Calculated properties

Compound & Symmetry & System & Functional & Remark & Result \\
\hline
In2AlAs3 & I-4m2 & As on In's site & DFT-HSE06 & - & transition level above valence band (+2/+1) 0.22 eV; transition level below conduction band (+2/+1) 0.90 eV; transition level above valence band (+1/0) 0.60 eV; transition level below conduction band (+1/0) 0.52 eV \\
Ti5BaO11 & P21/c, No. 14 & Mn substituting for Ti, 4e Wyckoff site, (x, y, z) = (0.49, 0.17, 0.07) & DFT-HSE06 & further charges may be stable & transition level above valence band (+2/+1) 0.42 eV; transition level below conduction band (+2/+1) 3.95 eV; transition level above valence band (+1/0) 0.78 eV; transition level below conduction band (+1/0) 3.59 eV; transition level above valence band (0/-1) 2.54 eV; transition level below conduction band (0/-1) 1.83 eV \\
amorphous Si2N2O & - & Ag on Si's site, mean over sites & DFT-r2SCAN & the same calculation in HSE06 failed its lab check in oxides; a learned potential made the glass & transition level above valence band (-1/-2) 1.97 eV \\
Tl3BS3 & P21/m, No. 11 & B-on-S antisite defect & DD-RSH-CAM & - & transition level above valence band (+3/+1) 0.54 eV; transition level below conduction band (+3/+1) 1.41 eV; transition level above valence band (-1/-3) 1.88 eV; transition level below conduction band (-1/-3) 0.07 eV \\
Hf2ON2 & I4/mmm, No. 139 & S substituting for N & r2SCAN with HSE06 band edges & - & transition level above valence band (+1/0) 2.17 eV; transition level below conduction band (+1/0) 0.85 eV \\
bixbyite In2O3 & Ia-3, No. 206 & H substituting for O & r2SCAN with HSE06 band edges & further charges may be stable & transition level above valence band (+1/0) 2.57 eV \\
Ta2Sr4O9 & P63/m, No. 176 & W substituting for Ta & DD-RSH-CAM & - & transition level above valence band (+1/0) 5.17 eV; transition level below conduction band (+1/0) 2.44 eV; transition level above valence band (0/-1) 6.04 eV; transition level below conduction band (0/-1) 1.58 eV; transition level above valence band (-1/-2) 6.57 eV; transition level below conduction band (-1/-2) 1.05 eV \\
Sr6SeS5 & C2/m, No. 12 & native Se interstitial & DD-RSH-CAM & - & transition level above valence band (+2/+1) 0.41 eV; transition level below conduction band (+2/+1) 3.74 eV; transition level above valence band (+1/0) 0.69 eV; transition level below conduction band (+1/0) 3.45 eV; transition level above valence band (0/-2) 3.85 eV; transition level below conduction band (0/-2) 0.30 eV \\
C & Fd-3m & As on C's site next to Ge on C's site & DFT-r2SCAN & - & transition level above valence band (+1/0) 4.12 eV \\
AgMg2GaS4 & I-42m & Mn on Mg's site & r2SCAN with HSE06 band edges & - & transition level above valence band (+1/0) 0.47 eV \\
Sr3B6O11F2 & P21, No. 4 & O-on-F antisite defect, Wyckoff position 2a (0.34, 0.44, 0.9) & DFT-HSE06 & - & transition level above valence band (0/-1) 2.09 eV; transition level below conduction band (0/-1) 5.15 eV \\
3R-WSe2 & R3m, No. 160 & F substituting for Se, Wyckoff position 3a (0, 0, 0.25) & DFT-HSE06 & - & transition level above valence band (+1/0) 0.81 eV; transition level below conduction band (+1/0) 0.73 eV; transition level above valence band (0/-1) 1.41 eV; transition level below conduction band (0/-1) 0.13 eV \\